formula; case; method; result
1st intermediate of aq. Hf-O cleavage by H₃PO₄ (HfF₃-OHf(OH)₃, cluster model for HfO₂); "3 further explicit waters, etchant at 1 mol/L, a path on which the metal first binds the new group; at this point: with the bond whole and a new group other than water on the metal"; B3LYP-D4/C-PCM; internuclear distance of the scissile Hf–O bond to the leaving group 2.020 angstrom
reactant complex of the gas-phase reaction Hf(CH3)2Cp2 + HOSiH2OSiH2OH → Hf(OSiH2OSiH2OH)(CH3)Cp2 + CH4; "singlet; path: direct proton transfer from the second OH; second reactant: a molecular model of a pair of neighbouring silanols; surface modeled: silica"; ωB97X-D3(BJ); "Hf-O bond distance (bond that forms during the reaction) 3.98 angstrom; Mayer bond index of the Hf-O bond that the reaction creates 0.03; H-C bond distance (bond that forms during the reaction) 2.51 angstrom; Mayer bond index of the H-C bond that the reaction creates 0.05; H-O bond distance (bond that forms during the reaction) 4.27 angstrom; Mayer bond index of the H-O bond that the reaction creates 0.00"
intermediate of the gas-phase reaction Hf(CH3O)3Cp + Si(OH)3(Si(OH)3) → Hf(Si(OH)3)(CH3O)2Cp + Si(OH)3(OCH3); "singlet, whose only reacting bonds are the old Hf-O and the new Si-O; second reactant: a molecular model of an oxygen vacancy, which is an Si-Si bond; surface modeled: silica"; ωB97X-D3(BJ); "Hf–O distance (bond broken in the reaction) 2.38 angstrom; Mayer bond order of the reaction's scissile Hf–O bond 0.27; scissile Si–Si bond distance 3.57 angstrom; Mayer BO for the Si-Si bond that undergoes cleavage 0.00; Hf-Si bond distance (bond that forms during the reaction) 3.55 angstrom; Mayer bond index of the Hf-Si bond that the reaction creates 0.08"
TS of the protolysis HfH(CH₃O)₃(g) + H₂(g) → HfH₂(CH₃O)₂(g) + CH₃OH(g); reaction path with spin multiplicity 1; ωB97X-D3(BJ); "breaking hafnium–oxygen bond distance 2.16 angstrom; Hf-O Mayer bond order (breaking bond) 0.52; H–H distance of the bond being broken 1.06 angstrom; Mayer bond order of the breaking H-H bond 0.44; d(Hf–H) of the forming bond 2.09 angstrom; MBO(Hf···H) for the bond being formed 0.47"